DFT results

According to r2SCAN, the (010) surface of NiAuIn (space group Imma) (no spin) has a work function of 4.18 eV.
At the r2SCAN level, the (211) surface of SrCaAl4 (space group F-43m) shows a surface energy of 0.93 J/m².
At the r2SCAN level, HfFe$_{4}$Ge$_{2}$ (space group P4$_{2}$/mnm, #136) shows a formation energy of -0.18 eV per atom.
At the HSE06 level, AlGePo (space group P$\bar{3}$m1, #164) shows a calculated band gap of 0.88 eV.
According to r2SCAN, MgIn2GeN4 (space group I-42m) has an energy of the cheapest swap of two unlike atoms of 0.29 eV.
At the r2SCAN level, CaPt (space group Cmcm, #63) shows a density of 8.56 g/cm³, an energy above competing phases of 33 meV/atom, a cohesive energy of 4.82 eV/atom and a states at Fermi level of 0.13 per eV per atom.
According to r2SCAN, Zr$_{5}$ZnSn$_{3}$ (space group P6$_{3}$/mcm, #193) has a density of 7.60 g/cm³, an energy above competing phases of -49 meV/atom, a cohesive energy of 5.06 eV/atom and a states at Fermi level of 0.67 per eV per atom.
At the r2SCAN+rVV10 level, SrLaPd (space group Cmcm) shows an energy of the cheapest swap of two unlike atoms of 0.80 eV.